Calculated properties

HSE06 on r²SCAN geometries predicts that an O atom (neighbours Ga at 1.82 Å (which has 4 O), Zn at 1.97 Å (3 O), Zn at 2.02 Å (5 O); 2.73 Å from the defect) at an O vacancy holding one H (charge +1; as H on metal; the missing O was bonded to 1 In, 1 Ga and 1 Zn; nearest metals In at 1.7 Å, Ga at 2.1 Å, Zn at 2.2 Å, Zn at 2.8 Å and Ga at 3.0 Å) in amorphous InGaZnO₄ quenched at 3 K/ps (remark: such values missed their lab check; a learned potential made the glass) has a quadrupole coupling C_Q of ¹⁷O of 3.66 MHz and a field-gradient asymmetry η of 0.19.

r²SCAN+rVV10 predicts that m-Hf₀.₅Zr₀.₅O₂ (P21/c) (in-plane cell vectors of the polar phase's (011) plane scaled by +3% biaxial strain, own orientation of lowest energy, one special quasi-random Hf₁₆Zr₁₆O₆₄ cell) has a mean Bader charge of Hf of 2.72 e, a mean Bader charge of Zr of 2.68 e and a mean Bader charge of O of -1.35 e.

LAK on r²SCAN geometries predicts that a Zn atom (bonded to 4 O; 2.44 Å from the defect) at interstitial H (charge +1; as a hydroxyl; nearest metals Zn at 2.4 Å, Zn at 2.6 Å, Zn at 2.6 Å, In at 2.7 Å and In at 2.8 Å) in a-In-Zn-O (cation ratio In:Zn = 1:2) (remark: such values missed their lab check; a learned potential made the glass) has a quadrupole coupling C_Q of ⁶⁷Zn of 35.0 MHz.

HSE06 predicts that a V_S+V_S pair on adjacent sites of one surface sublayer in unsupported monolayer 1T-ZrS₂ (remark: a further charge may be stable) has a most stable charge with Fermi level in mid gap of 2 e, a highest stable charge of 2 e and a lowest stable charge of 0.00 e.

RPBE ΔSCF on r²SCAN+rVV10 geometries gives a surface Ti atom (bonded to 3 O, and to 2 O of the adsorbate; 0.9 Å above the adsorbate-free surface's top heavy atom; one of 2 alike) beside intact adsorbed RuO4 on (111) face of TiN with a full O adlayer, one-third H-capped, occupying the positions of the missing next N layer (adsorbate coverage of 1.08 per nm²) (remark: its lab check passed, but had no case like this; an idealized termination; partly dissociated, with a bond stretched by over 18%; a bond of the surface opens) a core-level Ti 2p3/2 binding-energy shift (relative to the substrate's own line) of 0.96 eV.

transition-state theory on rev-vdW-DF2//r²SCAN+rVV10 predicts that the reaction O-H* + MoO2Cl2 → O-MoO2Cl* + HCl at a full inhibitor layer of pyridine (bound by pyridine → pyridine*; 2.1 per nm²) on OH-terminated amorphous SiO₂ (4.1 OH nm⁻²) (cell footprint 1.45 nm², gas pressure set to 10 Pa) (remark: not checked against measurements; one patch of a glass that a learned potential made; the slab has a lower form; with estimated vibrations) has a log10 of the net rate per site in s⁻¹, ignoring competing reactions (250 °C) of -0.6, a log10 of the net rate per site in s⁻¹, ignoring competing reactions (400 °C) of -0.5 and a log10 of the net rate per site in s⁻¹, ignoring competing reactions (550 °C) of -0.4.

r²SCAN+rVV10 predicts that MoCl5 adsorbed on a full inhibitor layer of butanethiol (bound by BuSH + OH* → C4H9S* + H2O; 2.7 per nm²), less one molecule per cell, on OH-terminated amorphous TiO₂ (4.1 OH nm⁻²) (supercell area of 1.46 nm²) (remark: one patch of a glass that a learned potential made) has a shortest distance from the molecule's Cl to the surface's Ti of 2.38 Å, a shortest distance from the molecule's Mo to an inhibitor's S of 2.37 Å, a height of the precursor's Mo above the undisturbed layer's top heavy atom of -0.2 Å and a net Bader charge of the adsorbed molecule of -0.41 e.

r²SCAN-D4//ωB97X-D3(BJ) predicts that the gas-phase dissociative ionization e⁻ + Mo(NtBu)2Cl → Mo(NtBu)2 + Cl⁺ + 2 e⁻ (remark: not checked against measurements; a ground state's spin is unsure) has a thermochemical threshold energy at 0 K of 17.85 eV.

r2SCAN predicts that Al in Fm3̄m ([112̄] shear on (111) at fixed hydrostatic p = 8 GPa, other σ_ij relaxed, σ and ε taken with respect to the unsheared state at p) has a distance between the Al-Al neighbours that the load stretches most (at 0% shear strain) of 2.752 Å, a distance between the Al-Al neighbours that the load stretches most (at 1.4% shear strain) of 2.770 Å, a distance between the Al-Al neighbours that the load stretches most (at 3.5% shear strain) of 2.798 Å, a distance between the Al-Al neighbours that the load stretches most (at 7% shear strain) of 2.848 Å, a distance between the Al-Al neighbours that the load stretches most (at 10.5% shear strain) of 2.902 Å and a distance between the Al-Al neighbours that the load stretches most (at 14% shear strain) of 2.958 Å.

r²SCAN+rVV10 predicts that polar orthorhombic (Pca21) ZrO₂ with Sr on 3.12% of the cation sites and compensating vacancies on 1.56% of the O sites ((001) film, 0% biaxial strain, Zr₃₁SrO₆₃ SQS cell, homogeneous polarization switching via Pbcm with O crossing the cation planes) has a volume per cation site (at the transition state) of 33.40 Å³ and a computed band gap (at the transition state) of 3.7 eV.

r²SCAN-D4//PBE0-D3(BJ) predicts that the gas-phase reaction Sc(OiPr)3 + H2O → Sc(OH)(OiPr)2 + iPrOH (remark: not checked against measurements) has a reaction enthalpy at 298 K of 9.7 kJ/mol.

PBEsol gives polar orthorhombic (Pca21) ZrO2 with Ba on 3.12% of the cation sites and Nb on 6.25% of the cation sites (stress-free, one quasi-random Zr29Nb2BaO64 cell, single domain, axis 1 the long one and 3 along the polarization as counted from fluorite) (remark: not checked against measurements) a piezoelectric constant e33 of -1.69 C/m², a piezoelectric constant e31 of -2.00 C/m², a piezoelectric constant e32 of -1.91 C/m², a piezoelectric constant e15 of -0.24 C/m² and a piezoelectric constant e24 of 0.90 C/m².

r2SCAN predicts that a Zn atom (bonded to 4 O; 3.78 Å from the defect) at an O vacancy holding one H (charge -1; as H on metal; the missing O was bonded to 1 Ga and 2 Zn; nearest metals Zn at 1.6 Å, Zn at 1.7 Å, Zn at 2.1 Å, Zn at 2.2 Å and Zn at 3.3 Å) in amorphous oxide with a metal composition of In:Ga:Zn = 1:1:4 (remark: not checked against measurements; a learned potential made the glass; it may ionize in a larger cell; metals trap two of the electrons, and in HSE06 such forms are almost never as stable as charge +1; includes a lasting rearrangement of the glass; without the cell's charged background, about 0.2 eV higher per unit of positive charge; with the core hole its sign may differ) has an initial-state Zn 1s binding-energy shift (relative to its element's mean in the defect-free film) of -0.30 eV and an initial-state Zn 1s binding-energy shift (relative to the same atom without the defect) of -0.20 eV.

rev-vdW-DF2 gives the reaction cyclo[CH2CH2CHCHCH]* → CpH* + H* on Ni/Si-terminated NiSi(010) (axes b < a < c) (remark: this method missed its lab check) an activation barrier from the adsorbed reactant of 0.35 eV.

HSEsol gives a cadmium substitutional on aluminum in sapphire (Al₂O₃) (energetically preferred configuration in each charge state) (remark: not checked against measurements) a relaxation volume (charge +1, Fermi level at the valence band top) of 10.0 Å³ and a relaxation volume (charge +1, Fermi level at the conduction band bottom) of 18.0 Å³.

r2SCAN gives the fluorine–germanium complex (F(O)–Ge(Zr)) in baddeleyite (ZrO₂) (net charge +1, at the O lattice position having 3 Zr atoms 2.05 to 2.16 Å away) (remark: such values missed their lab check, which had only other elements) an initial-state Zr 3d binding-energy shift from the perfect crystal (one atom 3.0 Å from the defect's centre) of 0.08 eV and an initial-state Zr 3d binding-energy shift from the perfect crystal (one atom 3.2 Å from the defect's centre) of 0.39 eV.